Compound & Symmetry & Theory & Near-Fermi-level density of states (DOS, window half-width ≈ 0.4 eV) [states/eV per atom] \\
\hline
TaMoS₃Se & P3m1 & BEEF-vdW & 0.356 \\